DFT results

YNbP₂ in R3̄m, no. 166 by PBEsol (remark: without LO-TO splitting) => highest-frequency Γ mode without LO–TO splitting 355 cm-1